Simulation summary

formula, symmetry, case, method, remark, result
Ag2AsOF5, Imm2, "+2% biaxial strain in the (001) plane, other dimensions held", SevenNet-l3i5 (machine-learned potential), -, strain energy 3.421 meV/atom; mean in-plane normal stress in the tension-positive convention 1.404 GPa
NaCuSe, No. 67, under biaxial strain of +1% in the (001) plane, AM05, -, strain energy 0.170 meV/atom; mean in-plane normal stress in the tension-positive convention 0.217 GPa
eta-AuSn4, No. 68, +1.5% [010]/[001] shear strain, PBEsol, doubtful, strain energy 0.073 meV/atom
Pb3SnS4, No. 15, "ε_[001] = -0.5%, uniaxial", PBEsol, -, strain energy 0.133 meV/atom; uniaxial stress σ (positive in tension) -0.310 GPa
C11H7N, P21, +2.25% biaxial strain in the (001) plane, PET-MAD-S 1.6+D3(BJ) (machine-learned potential), -, strain energy 0.493 meV/atom; mean in-plane normal stress in the tension-positive convention 0.325 GPa
ZrAl3-type Pd3In, I4/mmm, -0.5% biaxial strain in the (110) plane, PET-OMAD-S (machine-learned potential), -, strain energy 0.519 meV/atom; mean in-plane normal stress in the tension-positive convention -1.055 GPa
Sn4S6SeTe, R3m, +5.4% shear strain between [11-20] and [0001], PBEsol, -, strain energy 5.403 meV/atom; shear stress σs 1.267 GPa
Mg2SeS, No. 115, "ε_[100] = -3%, uniaxial", LDA, -, strain energy 3.628 meV/atom; uniaxial stress σ (positive in tension) -1.627 GPa
hexagonal diamond silicon, -, +2.25% [11-20]/[0001] shear strain, PET-OMAD-S (machine-learned potential), -, strain energy 1.321 meV/atom; shear stress σs 0.944 GPa
potassium manganese chloride, No. 221, "-3% biaxial strain parallel to (111), zero out-of-plane strain", HSE06, doubtful: two programs disagree under PBEsol, strain energy 12.29 meV/atom
CaSb, No. 194, under biaxial strain of +4.5% in the (0001) plane, WC, "doubtful: the k-mesh, or the interpolation on it, may be too coarse", strain energy 30.95 meV/atom; mean in-plane normal stress in the tension-positive convention 3.148 GPa
AgAu3Hg4S4, P-1, -1.5% biaxial strain in the (100) plane, PBEsol, -, strain energy 2.238 meV/atom; mean in-plane normal stress in the tension-positive convention -0.975 GPa
C12H16CdN2S8, No. 12, under biaxial strain of +1.6% in the (010) plane, rVV10, -, strain energy 0.663 meV/atom; mean in-plane normal stress in the tension-positive convention 0.442 GPa
Y6ScGaN8, P2/m, "+3% biaxial strain in the (001) plane, other dimensions held", MACE-MPA-0 (machine-learned potential), -, strain energy 28.06 meV/atom; mean in-plane normal stress in the tension-positive convention 10.07 GPa
FeCo8, I4/mmm, +0.8% uniaxial strain along [100], MEAM (force field), -, strain energy 0.514 meV/atom; uniaxial stress σ (positive in tension) 1.832 GPa
dicobalt carbide, No. 58, -2.25% axial strain along [100] at fixed cross-section, PBEsol, -, strain energy 5.529 meV/atom; uniaxial stress σ (positive in tension) -9.223 GPa